RaMgSbH in No. 156, cell parameters taken from RaMgAsH | SCAN+rVV10 | computed band gap: 2.1 eV
Mn5Fe in No. 65 | DFT (r2SCAN) (remark: doubtful: two programs disagree under PBEsol) | electronic density of states near the Fermi level (within about 0.2 eV): 0.604 states/eV per atom
LaHg2Al in No. 225 | DFT (r2SCAN) | longitudinal wave velocity of the polycrystalline aggregate: 2.664 km s⁻¹ | polycrystalline shear wave velocity: 0.543 km s⁻¹ | θD^el: 63.73 K
ZrRh4Ga3 in No. 166, +2% isotropic strain within the (0001) plane | DFT (PBEsol) | mean atomic volume: 15 Å^3/atom